When TaNbCN (space group P3m1, no. 156) (-1.2% [0001] uniaxial strain) is calculated with PET-OMat-S (machine-learned potential), the E$_{strained}$ − E$_{unstrained}$ is 3.372 meV/atom and the uniaxial normal stress (compression negative) is -8.174 GPa. We ran DFT-PBE on ordered Sc$_{0.5}$Ga$_{0.5}$N (space group P4/mmm, no. 123) (-0.5% biaxial strain parallel to (100)) and found that its E$_{strained}$ − E$_{unstrained}$ is 0.773 meV/atom and its average of the two in-plane principal stresses (tension taken as positive) is -2.220 GPa. We ran PET-OMat-S (machine-learned potential) on NiAgCu$_{4}$Al$_{2}$ (space group R3m, no. 160) (+1.6% [11$\bar{2}$0] uniaxial strain, lateral dimensions fixed) and found that its E$_{strained}$ − E$_{unstrained}$ is 2.201 meV/atom and its uniaxial normal stress (compression negative) is 3.350 GPa. We ran DFT-PBEsol on ordered In$_{0.5}$Ga$_{0.5}$Te (space group I4/mcm, no. 140) (+2.4% biaxial strain parallel to (001)) and found that its E$_{strained}$ − E$_{unstrained}$ is 4.975 meV/atom and its average of the two in-plane principal stresses (tension taken as positive) is 1.150 GPa. When Ni$_{3}$Fe (space group R$\bar{3}$m, no. 166) (+1% [11$\bar{2}$0] uniaxial strain) is calculated with MACE-MPA-0 (machine-learned potential), the E$_{strained}$ − E$_{unstrained}$ is 0.741 meV/atom and the uniaxial normal stress (compression negative) is 2.078 GPa. When PbZnI4 (space group P3m1) (-2.4% biaxial strain in the (0001) plane) is calculated with CHGNet 0.3.0+D3(BJ) (machine-learned potential), the E$_{strained}$ − E$_{unstrained}$ is 4.060 meV/atom and the average of the two in-plane principal stresses (tension taken as positive) is -0.768 GPa. We ran DFT-PBEsol on In$_{2}$Au$_{2}$O$_{3}$S$_{3}$ (space group C2, no. 5) (-2% biaxial strain parallel to (100)) and found that its E$_{strained}$ − E$_{unstrained}$ is 3.457 meV/atom and its average of the two in-plane principal stresses (tension taken as positive) is -1.441 GPa. We ran SevenNet-0 (machine-learned potential) on ordered Rb$_{0.5}$K$_{0.5}$Re$_{2}$As$_{2}$ (space group C2/m, no. 12) (+1% biaxial strain parallel to (010)) (remark: doubtful: it relaxed to a cell whose proportions differ from the given one's by over 8%) and found that its E$_{strained}$ − E$_{unstrained}$ is 0.567 meV/atom and its average of the two in-plane principal stresses (tension taken as positive) is 0.349 GPa. We ran PET-OMAD-S (machine-learned potential) on ordered PbZr$_{0.5}$Ti$_{0.5}$O$_{3}$ (space group I4mm, no. 107) (-1% biaxial strain parallel to (100)) and found that its E$_{strained}$ − E$_{unstrained}$ is 1.676 meV/atom and its average of the two in-plane principal stresses (tension taken as positive) is -2.080 GPa. We ran DFT-PBEsol on InGaS$_{3}$ (space group R3c, no. 161) (+1.5% biaxial strain parallel to (0001)) and found that its E$_{strained}$ − E$_{unstrained}$ is 4.733 meV/atom and its average of the two in-plane principal stresses (tension taken as positive) is 2.494 GPa. We ran GFN1-xTB (tight binding) on 8H-SiC (space group P63mc) (+1% uniaxial strain along [1-100], other dimensions held) and found that its E$_{strained}$ − E$_{unstrained}$ is 1.389 meV/atom and its uniaxial normal stress (compression negative) is 3.920 GPa. When RbCaInP$_{2}$ (space group P$\bar{4}$m2, no. 115) (-1.2% biaxial strain parallel to (001)) is calculated with DFT-PBEsol, the E$_{strained}$ − E$_{unstrained}$ is 2.099 meV/atom and the average of the two in-plane principal stresses (tension taken as positive) is -0.825 GPa. We ran PET-OMat-S (machine-learned potential) on TbCuIn (space group P$\bar{6}$2m, no. 189) (ε$_{biax}$ = -2.25% in the (0001) plane, all other strains zero) and found that its E$_{strained}$ − E$_{unstrained}$ is 12.54 meV/atom and its average of the two in-plane principal stresses (tension taken as positive) is -4.296 GPa. We ran Stillinger-Weber (force field) on wurtzite zinc sulfide (ε$_{biax}$ = +2% in the (0001) plane, all other strains zero) and found that its E$_{strained}$ − E$_{unstrained}$ is 7.578 meV/atom and its average of the two in-plane principal stresses (tension taken as positive) is 2.974 GPa. When PbSnO$_{2}$ (space group R3m, no. 160) (-1.5% biaxial strain parallel to (0001)) is calculated with DFT (LDA), the E$_{strained}$ − E$_{unstrained}$ is 3.296 meV/atom and the average of the two in-plane principal stresses (tension taken as positive) is -2.054 GPa. When ordered Zn$_{0.5}$Hg$_{0.5}$Se$_{0.5}$Te$_{0.5}$ (space group R3m, no. 160) (-3% biaxial strain parallel to (10$\bar{1}$0)) is calculated with DFT-PBE, the E$_{strained}$ − E$_{unstrained}$ is 11.37 meV/atom and the average of the two in-plane principal stresses (tension taken as positive) is -1.934 GPa. When ordered WS$_{0.5}$Se$_{1.5}$ (space group P3m1, no. 156) (ε$_{biax}$ = -3.6% in the (0001) plane, all other strains zero) is calculated with rev-vdW-DF2, the E$_{strained}$ − E$_{unstrained}$ is 43.61 meV/atom and the average of the two in-plane principal stresses (tension taken as positive) is -10.41 GPa. When open-framework Si (Si24) (space group Cmcm) (-3% biaxial strain in the (100) plane) is calculated with spline MEAM (force field), the E$_{strained}$ − E$_{unstrained}$ is 29.34 meV/atom and the average of the two in-plane principal stresses (tension taken as positive) is -7.609 GPa. We ran CHGNet 0.3.0 (machine-learned potential) on Ba$_{2}$FeNbO$_{6}$ (barium iron niobate) (space group P4/mmm, no. 123) (ε$_{biax}$ = +2.4% in the (001) plane, all other strains zero) and found that its E$_{strained}$ − E$_{unstrained}$ is 16.24 meV/atom and its average of the two in-plane principal stresses (tension taken as positive) is 7.503 GPa. When Si5GeP8 (space group Pm) (+1.5% biaxial strain in the (010) plane) is calculated with SevenNet-0 (machine-learned potential), the E$_{strained}$ − E$_{unstrained}$ is 2.776 meV/atom and the average of the two in-plane principal stresses (tension taken as positive) is 1.330 GPa. We ran DFT-PBE on wurtzite CdTe (space group P63mc) (+0.75% shear strain between [0001] and [1-100]) and found that its E$_{strained}$ − E$_{unstrained}$ is 0.071 meV/atom and its shear stress τ is 0.085 GPa. We ran PET-OMAD-S+D3(BJ) (machine-learned potential) on Se (selenium) (space group P3$_{1}$21, no. 152) (-2% [11$\bar{2}$0] uniaxial strain) and found that its E$_{strained}$ − E$_{unstrained}$ is 1.246 meV/atom and its uniaxial normal stress (compression negative) is -1.056 GPa. We ran DFT-PBEsol on B1 tantalum carbide (-2.4% biaxial strain parallel to (001)) (remark: doubtful) and found that its E$_{strained}$ − E$_{unstrained}$ is 36.43 meV/atom. We ran DFT-PBE on beta-Ag2Te (space group P21/c) (+0.8% biaxial strain in the (010) plane) and found that its E$_{strained}$ − E$_{unstrained}$ is 0.823 meV/atom and its average of the two in-plane principal stresses (tension taken as positive) is 0.709 GPa.